Formula & Symmetry & Case & Functional & Remark & E$_{surf}$ [J m⁻²] \\
\hline
C15 Ir$_2$Th (100) surface & - & another cut & PBE & - & 1.9 \\
Hf-Ni-Pt compound Hf$_2$NiPt$_5$ & P$\bar{6}$2m & (0001)-oriented surface, no spin & r2SCAN & - & 1.9 \\
calcium gold silicide (CaAuSi) & Imm2 & (121)-oriented surface & r2SCAN & - & 0.9 \\
zinc aluminum rhodium oxide (ZnAl$_2$Rh$_2$O$_7$) & P6$_3$mc & (10$\bar{1}$2)-oriented surface & r2SCAN & may be polar & 2.4 \\
cubic antiperovskite SnBa$_3$O (100) surface & - & - & r²SCAN+rVV10 & - & 0.8 \\
delafossite silver cobalt oxide (01$\bar{1}$8) surface & R$\bar{3}$m & no spin & r2SCAN & - & 1.6 \\
CuNdOSe (001) surface & P4/nmm & - & r2SCAN & - & 0.7 \\
Ba$_3$Si$_4$H$_2$ (10$\bar{1}$7) surface & R$\bar{3}$m & - & r²SCAN+rVV10 & - & 0.5 \\